Computed values

Compound & Space group & System & Method & Remark & Result \\
\hline
wurtzite indium monoarsenide & - & substitutional Ge impurity at the In site, 1/18 substitution & GGA-PBEsol & - & theoretical highest occupied to lowest unoccupied eigenvalue gap 0.000 eV \\
Cu2HgSnS2Se2 & C2, monoclinic & substitutional P impurity at the S site, 1/8 substitution & PBEsol+D3 & - & theoretical highest occupied to lowest unoccupied eigenvalue gap 0.000 eV \\
Ba3Ge4 & Cmmm & - & LDA & - & theoretical highest occupied to lowest unoccupied eigenvalue gap 0.000 eV \\
CaMgP & I4/mmm, tetragonal & neutral P vacancy, 30-site supercell & r²SCAN+D4 & - & theoretical highest occupied to lowest unoccupied eigenvalue gap 0.000 eV \\
monoclinic aluminum orthoniobate & C2/m, monoclinic & substitutional Rh impurity at the Nb site, 1/6 substitution & vdW-DF-cx & - & theoretical highest occupied to lowest unoccupied eigenvalue gap 0.449 eV \\
Rb4CuSi2O7 & P-1, triclinic & neutral Rb vacancy (11-fold site), 28-site supercell & r²SCAN & - & theoretical highest occupied to lowest unoccupied eigenvalue gap 0.000 eV \\
SnSb4Se7 & P-3m1, trigonal & substitutional Br impurity at the Se site (site 4 of 4), 1/28 substitution & optPBE-vdW & - & theoretical highest occupied to lowest unoccupied eigenvalue gap 0.000 eV \\
InGa5S6 & P3m1 & Ge substituting for In, 1 in 4 & HSE06+D3(BJ) & - & theoretical highest occupied to lowest unoccupied eigenvalue gap 0.000 eV \\
PbSnSSe & P2/m, monoclinic & neutral Se-on-Sn antisite defect (next to 4 S and 2 Se), 32-site supercell & HSE & - & theoretical highest occupied to lowest unoccupied eigenvalue gap 0.000 eV \\
Mg3Ga2GeO8 & Cm, monoclinic & neutral Mg-on-Ga antisite defect (site 2 of 2), 28-site supercell & LDA & - & theoretical highest occupied to lowest unoccupied eigenvalue gap 0.199 eV \\
barium copper tin selenide (BaCu2SnSe4) & Ama2, orthorhombic & substitutional In impurity at the Sn site, 1/4 substitution & HSE & doubtful: a missing or small moment may come from starting with too little spin, or none & theoretical highest occupied to lowest unoccupied eigenvalue gap 0.000 eV \\
SrHOI & P63mc, hexagonal & neutral H vacancy, 32-site supercell & DD-RSH-CAM & - & theoretical highest occupied to lowest unoccupied eigenvalue gap 4.172 eV; net magnetic moment of the simulation cell (spin only) 1 Bohr magnetons; maximum local spin moment 0.942 Bohr magnetons \\
SC16 gallium monoarsenide & - & substitutional Ge impurity at the As site, 1/16 substitution & HSE & - & theoretical highest occupied to lowest unoccupied eigenvalue gap 0.000 eV \\
ZnV2O4 & R3m & - & r²SCAN & doubtful: the k-points may have missed a band edge, or a crossing of bands & theoretical highest occupied to lowest unoccupied eigenvalue gap 0.043 eV \\
Hf4SnS3Se7 & P3m1 & P substituting for Se (site 1 of 7), 14.3% P & DD-RSH-CAM & - & theoretical highest occupied to lowest unoccupied eigenvalue gap 0.000 eV \\
Cd2HgS2Te & I-4m2, tetragonal & substitutional Sb impurity at the Te site, 1/5 substitution & MS1 & - & theoretical highest occupied to lowest unoccupied eigenvalue gap 0.000 eV \\
TiPdSi & Pnma & Mn substituting for Ti, 12.5% Mn & HSE & doubtful: the cell isn't fully relaxed & theoretical highest occupied to lowest unoccupied eigenvalue gap 0.000 eV; net magnetic moment of the simulation cell (spin only) 3.5 Bohr magnetons; maximum local spin moment 4.255 Bohr magnetons \\
HfTiSnS6 & P3m1, trigonal & substitutional vanadium impurity at the Hf site, 1/4 substitution & rVV10 & - & theoretical highest occupied to lowest unoccupied eigenvalue gap 0.000 eV \\
YPd3Se4 & Pm-3n, cubic & neutral Pd-on-Se antisite defect, 32-site supercell & HSE & - & theoretical highest occupied to lowest unoccupied eigenvalue gap 0.000 eV \\
Ga4AlAs4Sb & R3m, rhombohedral & substitutional Sn impurity at the Al site, 1/4 substitution & GGA-PBEsol & - & theoretical highest occupied to lowest unoccupied eigenvalue gap 0.000 eV \\
MgCd4S2Te3 & R3m & Zn substituting for Cd (site 3 of 4), 8.33% Zn & GGA-PBEsol & - & theoretical highest occupied to lowest unoccupied eigenvalue gap 0.019 eV \\
CdSnPAs & P1, triclinic & neutral As-on-Cd antisite defect, 32-site supercell & OFR2 & - & theoretical highest occupied to lowest unoccupied eigenvalue gap 0.000 eV \\
Sn2S3Se & P3m1 & As substituting for S (site 4 of 6), 1 in 18 & rev-vdW-DF2 & - & theoretical highest occupied to lowest unoccupied eigenvalue gap 0.000 eV \\
Ga3AlP3Sb & R3m, rhombohedral & - & BLYP & - & theoretical highest occupied to lowest unoccupied eigenvalue gap 0.000 eV \\
orthorhombic silicon(IV) sulfide & Ibam, orthorhombic & substitutional Rh impurity at the Si site, 10% Rh substitution & DD-PBE0 & - & theoretical highest occupied to lowest unoccupied eigenvalue gap 2.121 eV; net magnetic moment of the simulation cell (spin only) 1 Bohr magnetons; maximum local spin moment 0.521 Bohr magnetons \\
diindium pentatelluride(I) & Cc, monoclinic & substitutional Sn impurity at the Te site (site 1 of 5), 10% Sn substitution & r²SCAN+SOC & - & theoretical highest occupied to lowest unoccupied eigenvalue gap 0.000 eV \\
chalcopyrite ZnGeAs2 & I-42d & Na substituting for Zn, 1 in 8 & GGA-PBEsol & - & theoretical highest occupied to lowest unoccupied eigenvalue gap 0.000 eV \\
copper zinc tin sulphide (Cu2ZnSnS4) & I-42m, tetragonal & substitutional Pd impurity at the Zn site, 1/4 substitution & r²SCAN+rVV10 & doubtful: the moment doesn't fit the electron count, so bands are partly filled on this k-mesh & theoretical highest occupied to lowest unoccupied eigenvalue gap 0.000 eV \\
beta-zinc molybdenum oxide & - & substitutional P impurity at the Zn site, 1/4 substitution & r²SCAN+rVV10 & - & theoretical highest occupied to lowest unoccupied eigenvalue gap 0.925 eV \\
rutile TiO2 & P42/mnm & Ni substituting for Ti, 1 in 16 & HSE & - & theoretical highest occupied to lowest unoccupied eigenvalue gap 1.880 eV \\
pyrite-type palladium dinitride & - & substitutional Y impurity at the Pd site, 25% Y substitution & r²SCAN & - & theoretical highest occupied to lowest unoccupied eigenvalue gap 0.000 eV \\
GaBP2 & P3m1, trigonal & neutral P-on-Ga antisite defect (site 1 of 2), 32-site supercell & GGA-PBEsol & - & theoretical highest occupied to lowest unoccupied eigenvalue gap 0.000 eV \\